Computed values

ScGaO3 (R3c)
functional: PET-OMAD-S (machine-learned potential)
bulk modulus B: 185 GPa

Sc2InAlN4 (P4/mmm), constrained to the Sc2GaAlN4 lattice
functional: PET-OMAD-S (machine-learned potential)
bulk modulus B: 247 GPa

SnPtS2Se2 (Pm)
functional: PBE+D3(BJ)
bulk modulus B: 45 GPa

rocksalt CdTe
functional: rVV10
bulk modulus B: 48 GPa
expt.: bulk modulus = 68.7 GPa (6-coordinate, high-pressure phase)